We ran hybrid DFT (HSE06) on a phosphorus vacancy next to sulfur on the phosphorus site (VP–SP) in cubic indium(III) phosphide [F$\bar{4}$3m, no. 216] (remark: the host may rearrange around S_P–v_P(0)) and found that its trap level E$_t$ − E$_v$ (2+/0) is 0.83 eV and its trap depth E$_c$ − E$_t$ (2+/0) is 0.52 eV.
When the random-alloy phase of Ta$_{0.25}$V$_{1.75}$O$_5$ [C2/c, no. 15] is calculated with hybrid DFT (HSE06), the E$_g$ to the CB edge at the BZ-boundary k-point (1, 0, 0) is 2.87 eV, the conduction band edge near k = (0.17, 0.44, −0.08) relative to the VBM is 3.20 eV and the E$_g$ to the CB edge at the BZ-boundary k-point (0.5, 0.5, 0) is 3.20 eV.